Crystal & Space group & Case & Functional & Result \\
\hline
CaGe2O5 & P-1 & manganese atom occupying a germanium lattice site (site 3 of 3), 1 in 8 & RS-DDH & calculated widest gap near the Fermi level 3.756 eV; calculated gap between filled and empty levels 3.756 eV; net spin moment of the cell 3 μB; largest spin moment on one atom 2.766 μB \\
Nb6FeSn & Pm-3 & - & r2SCAN & lattice constant a 5.181 Å \\
Co2NbGe2 & I4/mmm & - & PET-OMat-S (machine-learned potential) & volume 14.1 Å³/atom \\
NaCu4S4 & P-3m1 & iodine atom occupying a sulfur lattice site (next to 4 Cu), 25% I & LDA & density of states within about 0.4 eV of the Fermi level 0.353 states/eV per atom \\